AuSe₂O₅ (No. 15) by r2SCAN+rVV10 -> C46 -1.4 GPa
Rb₂Cu₂NiCl₆ (rubidium copper nickel chloride) (No. 2) by r2SCAN+U+rVV10 -> Cu quadrupolar coupling magnitude 63.3 MHz, highest NQR transition frequency for Cu 31.6 MHz, principal EFG component Vzz at the Ni site -1.41 ×10²¹ V/m², ηQ(Ni) 0.38, Ni quadrupolar coupling magnitude 5.54 MHz, highest NQR transition frequency for Ni 2.84 MHz